First-principles data

Cl₂Cr₂OTe [Pmmn], at p = 1 GPa; r2SCAN meta-GGA; mean density of states in a window of roughly ±0.4 eV centred on E_F 0.386 states/eV per atom; electron spin polarization in an energy window around E_F 89.03 %; max. atomic spin moment m_s 3.176 Bohr magnetons